Simulation summary

Within SevenNet-l3i5 (machine-learned potential), Ti7NbN8 in No. 12 is found to have a shear modulus (Hill average) of 133.5 GPa, a Young's modulus (Hill average) of 348.6 GPa, a Poisson's ratio (Hill average) of 0.305, a longitudinal speed of sound in a polycrystal of 9.122 km/s, a transverse speed of sound in a polycrystal of 4.829 km/s and an elastic Debye temperature of 751.2 K.
Within PET-OMAD-S (machine-learned potential), HfTi2MoSi8 in No. 6 is found to have a shear modulus (Hill average) of 84.86 GPa, a Young's modulus (Hill average) of 212.2 GPa, a Poisson's ratio (Hill average) of 0.250, a longitudinal speed of sound in a polycrystal of 6.664 km/s, a transverse speed of sound in a polycrystal of 3.845 km/s and an elastic Debye temperature of 523.1 K.
NaZnP in P4/nmm was studied in GGA-PBEsol, where its shear modulus (Hill average) equals 28.53 GPa, its Young's modulus (Hill average) equals 71.53 GPa, its elastic constant C11 equals 114.4 GPa, its elastic constant C12 equals 18.21 GPa and its elastic constant C13 equals 24.16 GPa.
SnGe2Si3N8 in Pm was studied in PET-OMat-S (machine-learned potential), where its shear modulus (Hill average) equals 78.54 GPa, its Young's modulus (Hill average) equals 201.5 GPa, its Poisson's ratio (Hill average) equals 0.282, its Vickers hardness (empirical estimate) equals 11.86 GPa, its longitudinal speed of sound in a polycrystal equals 7.611 km/s and its transverse speed of sound in a polycrystal equals 4.190 km/s.
SiSn in P63mc was studied in r²SCAN, where its shear modulus (Hill average) equals 42.41 GPa, its Young's modulus (Hill average) equals 104.1 GPa, its elastic constant C11 equals 126.8 GPa, its elastic constant C12 equals 37.86 GPa and its elastic constant C13 equals 24.49 GPa.
RuCoSi2 in No. 123 was studied in PET-OMat-S (machine-learned potential), where its shear modulus (Hill average) equals 91.94 GPa, its Young's modulus (Hill average) equals 242.5 GPa, its elastic constant C11 equals 349.6 GPa, its elastic constant C12 equals 171.3 GPa, its elastic constant C13 equals 147.4 GPa and its elastic constant C33 equals 374.2 GPa.
Within PET-OMat-S (machine-learned potential), MnPtP in F-43m is found to have a shear modulus (Hill average) of 20.18 GPa, a Young's modulus (Hill average) of 57.36 GPa, an elastic constant C11 of 139.8 GPa, an elastic constant C12 of 112.7 GPa, an elastic constant C44 of 26.29 GPa and a Poisson's ratio (Hill average) of 0.421.
Within PET-OMat-S (machine-learned potential), FePdGeSi in No. 4 is found to have a shear modulus (Hill average) of 54.87 GPa, a Young's modulus (Hill average) of 143.5 GPa, a Poisson's ratio (Hill average) of 0.307, a longitudinal speed of sound in a polycrystal of 4.930 km/s, a transverse speed of sound in a polycrystal of 2.600 km/s and an elastic Debye temperature of 363.9 K.